DFT results

formula & space group & system & method & remark & result \\
\hline
gas-phase dissociative ionization e⁻ + Nb(NMe2)4 → Nb(NMe2)3 + NMe2⁺ (rearranged) + 2 e⁻ & - & - & B2GP-PLYP-D3(BJ)//ωB97X-D3(BJ) & not checked against measurements & thermochemical threshold energy at 0 K 9.43 eV \\
Al2Sc & Fd-3m & free-standing 0.65 nm thick (111) film, 5 atomic layers, both faces Al-terminated and cut 1.64 Å above the next Sc layer & PBEsol on rescaled r2SCAN geometries & not checked against measurements & excess energy over the bulk crystal (0 K, surplus atoms referred to Al metal) 0.361 eV/atom; excess energy per nominal surface area (0 K, surplus atoms referred to Al metal) 1.06 J/m² \\
(10-10) face of AlN whose topmost Al atoms each carry one OH and whose topmost N atoms each carry one H & - & band of the Al-O stretch of OH bonded to Al (mixed with the bend of OH bonded to Al; 3 modes per cell) at the reacting site before the step O-H* + SiMe3(NMe2) → O-SiMe3* + HNMe2, A$_{cell}$ = 0.9 nm² & PBEsol & not checked against measurements; rough, from few k-points & infrared intensity (per cell, summed over both in-plane directions) 180 km/mol \\
one adsorbed Os atom on an Pd(111) substrate & - & - & r2SCAN+rVV10 & this method missed its lab check on metal adatoms; functionals disagree on its spin; the slab's magnetism may be an artefact & adsorption energy from the free atom (negative if bound) -4.874 eV \\